Calculated properties

Crystal  Space group  Method  Result
La₄Mg  I4/mmm, no. 139  r2SCAN  field gradient Vzz (Mg) -0.30 ×10²¹ V/m²; quadrupole coupling size (Mg) 1.42 MHz; highest NQR line (Mg) 0.427 MHz
RbBa₂OsO₆  P2₁/c, no. 14  r2SCAN  field gradient Vzz (Os) 20.4 ×10²¹ V/m²; field gradient's asymmetry (Os) 0.43; quadrupole coupling size (Os) 424 MHz; highest NQR line (Os) 218 MHz
Ni₄RhPt  P4/mmm, no. 123  r2SCAN  field gradient Vzz (Pt) 8.78 ×10²¹ V/m²; field gradient's asymmetry (Pt) 0.00
Sr₃Fe₂IrO₉  C2/m, no. 12  r2SCAN+U  field gradient Vzz (Ir) -2.69 ×10²¹ V/m²; field gradient's asymmetry (Ir) 0.89; quadrupole coupling size (Ir) 53.2 MHz; highest NQR line (Ir) 29.9 MHz